[DFT-r2SCAN] Ca11Al14O32 in C2: largest Pockels coefficient = 0.59 pm/V, largest n3r = 2.39 pm/V, largest n3r over the permittivity along the field = 0.39 pm/V
[DFT-r2SCAN] K3Ca2RuO6 in C2/m: highest phonon frequency = 595 cm-1, mean phonon frequency = 290 cm-1, Debye temperature of the mean phonon frequency = 557 K, widest phonon gap = 31 cm-1, zero point energy = 54.0 meV/atom, isochoric specific heat at 298 K = 0.632 J/(g K)
[DFT-r2SCAN] orthorhombic SrV₂O₆ in Pnma, absolute temperature 300 K: lattice thermal conductivity = 3.5 W/(m K), isotopically pure lattice thermal conductivity = 3.5 W/(m K), lattice thermal conductivity in 100 nm grains = 2.9 W/(m K), lattice thermal diffusivity = 1.4 mm²/s, isochoric heat capacity = 2.45 MJ/(m³ K), heat capacity weighted anharmonic linewidth percent of frequency = 2.3
[r²SCAN+U] trirutile-type NiTa₂O₆: sizes of spin moments (with spin-orbit coupling, Ni) = 1.71 μB